Compound, Symmetry, Case, Theory, Frequency below which phonons contribute 50% of κL in 100 nm grains [cm^-1], Frequency below which phonons contribute 90% of κL in 100 nm grains [cm^-1]
SrGe7P12, R-3, at 300 K, r²SCAN, 103, 174
MgAg₂SiS₄, I4̄, 300 K, r²SCAN, 41, 238